Simulation summary

slab of Si(111) whose top-layer atoms are each capped with one H, etch step (*Si)3Si• + COF2(g) → (*Si)3SiF + COF(g) (the dangling bond taking F from COF2), simulation cell of 1.15 nm²
functional: transition-state theory on RPBE//r2SCAN+rVV10
remark: r2SCAN+rVV10 missed its lab check on barriers; a lower path may exist; semilocal DFT tends to lower or remove radicals' barriers
common logarithm of the rate in s⁻¹ per empty site for crossing the barrier from the gas at 1 Torr and 25 °C: -15.7
common logarithm of the rate in s⁻¹ per empty site for crossing the barrier from the gas at 1 Torr and 250 °C: -7.7
common logarithm of the rate in s⁻¹ per empty site for crossing the barrier from the gas at 1 Torr and 600 °C: -3.2